DFT results

compound & space group & system & theory & remark & result \\
\hline
NiSi & Pmmn & - & BEEF-vdW & - & DOS within ~0.2 eV of E$_{F}$ 0.295 states/eV per atom; average Fermi velocity 5.767 10⁵ m/s \\
PbBrI & R$\bar{3}$m & (0001) biaxial strain, ε = +2% & HSE06+D3 & - & lowest q = 0 optical phonon frequency ν$_{opt}$ (minus sign if imaginary) 11.20 cm⁻¹ \\
CoPt$_{3}$ & R$\bar{3}$m & - & r2SCAN & without LO-TO splitting & highest Γ-point phonon frequency 271 cm⁻¹ \\
ordered AlP$_{0.8}$Sb$_{0.2}$ & R3m & keeping the Al$_{5}$As$_{4}$Sb lattice & r2SCAN+D3(BJ) & - & calculated bandgap 0.6 eV \\